V2O3F [Imma], at 600 K by r²SCAN+U -> median vg of heat-carrying phonons along the κ_max direction 3.6 km s⁻¹, median τ of heat-carrying phonons along the κ_max direction 2.5 ps
Li2Ba2US5 [C2/m], at T = 600 K by r²SCAN -> median vg of heat-carrying phonons along the κ_max direction 1.8 km s⁻¹, median τ of heat-carrying phonons along the κ_max direction 5.6 ps
Ca3Al2As4 [Pnnm], at T = 300 K by r²SCAN -> median group velocity vg of the heat carriers in the most thermally resistive direction 1.5 km s⁻¹, κ-weighted median phonon lifetime for transport along the least conductive direction 11 ps
MgCo3MnO8 [C2], at 600 K by r²SCAN+U -> median vg of heat-carrying phonons along the κ_max direction 4.2 km s⁻¹, median τ of heat-carrying phonons along the κ_max direction 2.9 ps
hexagonal lithium manganese borate, at T = 600 K by r²SCAN+U -> median group velocity vg of the heat carriers in the most thermally resistive direction 3.3 km s⁻¹, κ-weighted median phonon lifetime for transport along the least conductive direction 7.0 ps
O3-type NaCrS2 [R-3m], at 600 K by r²SCAN -> median group velocity vg of the heat carriers in the most thermally resistive direction 1.8 km s⁻¹, κ-weighted median phonon lifetime for transport along the least conductive direction 3.4 ps
PdSiSe3 [C2/m], at T = 300 K by r²SCAN+rVV10 -> median group velocity vg of the heat carriers in the most thermally resistive direction 0.89 km s⁻¹, κ-weighted median phonon lifetime for transport along the least conductive direction 29 ps
CaAlGeF [P4/nmm], at T = 600 K by r²SCAN -> median vg of heat-carrying phonons along the κ_max direction 1.9 km s⁻¹, median τ of heat-carrying phonons along the κ_max direction 1.6 ps
1T-platinum disulphide [P-3m1], at T = 600 K by r²SCAN+rVV10 -> median vg of heat-carrying phonons along the κ_max direction 2.6 km s⁻¹, median τ of heat-carrying phonons along the κ_max direction 20 ps
InAlVF6 [P312], at T = 300 K by r²SCAN+U -> median vg of heat-carrying phonons along the κ_max direction 1.5 km s⁻¹, median τ of heat-carrying phonons along the κ_max direction 1.3 ps
cobalt metaborate [C2/c], at T = 600 K by r²SCAN+U -> median vg of heat-carrying phonons along the κ_max direction 3.4 km s⁻¹, median τ of heat-carrying phonons along the κ_max direction 1.3 ps
YTiO3F [C2/m], at T = 300 K by r²SCAN -> median group velocity vg of the heat carriers in the most thermally resistive direction 1.7 km s⁻¹, κ-weighted median phonon lifetime for transport along the least conductive direction 13 ps